Computed values

hexagonal Cs6CuAgO2 in P-6m2, -0.5% isotropic strain within the (0001) plane by r2SCAN -> electron effective mass 0.65 mₑ
tetragonal In5AlAs6 in P-4m2, at p = 6 GPa by MS2 -> electron effective mass 0.05 mₑ
Ga3AlB2N6 in Amm2, at 0.5 GPa by rev-vdW-DF2 -> electron effective mass 0.34 mₑ
tetragonal Pb3Ti2O7 in I4/mmm by PBEsol -> electron effective mass 0.65 mₑ